Computed values

We ran PBEsol on ordered W0.75Mo0.25O3 (Cm) (uniaxial [100] strain of +2.4%) and found that its energy relative to the unstrained cell is 4.213 meV/atom and its uniaxial stress, positive in tension is 2.408 GPa. When CsAg3O2 (P-3m1) (+0.8% biaxial strain in the (0001) plane) is calculated with PBEsol, the energy relative to the unstrained cell is 0.376 meV/atom and the mean in-plane stress, positive in tension is 0.381 GPa. We ran PBE on Y2TaAsO8 (Cm) (-1% biaxial strain in the (100) plane) and found that its energy relative to the unstrained cell is 2.189 meV/atom and its mean in-plane stress, positive in tension is -2.825 GPa. We ran MACE-MPA-0 (machine-learned potential) on CoF3 (R-3c) (+3.6% shear strain between [11-20] and [0001]) and found that its energy relative to the unstrained cell is 2.370 meV/atom and its shear stress is 1.556 GPa. We ran rigid-ion Morse (force field) on Fe4ZnCaO8 (R3m) (uniaxial [1-100] strain of -4.5%) and found that its energy relative to the unstrained cell is 12.62 meV/atom and its uniaxial stress, positive in tension is -7.747 GPa. We ran SevenNet-0 (machine-learned potential) on Ir3TiO8 (P2/m) (uniaxial [001] strain of +3%) and found that its energy relative to the unstrained cell is 2.313 meV/atom and its uniaxial stress, positive in tension is 2.273 GPa. When BiSb3S3Te3 (R3m) (-3% strain along the [100] axis, no transverse cell relaxation) is calculated with PBE+D3(BJ), the energy relative to the unstrained cell is 7.152 meV/atom and the uniaxial stress, positive in tension is -2.819 GPa. We ran PET-OMat-S (machine-learned potential) on β-Si3N4 (P63/m) (-0.5% biaxial strain in the (0001) plane) and found that its energy relative to the unstrained cell is 0.883 meV/atom and its mean in-plane stress, positive in tension is -2.681 GPa.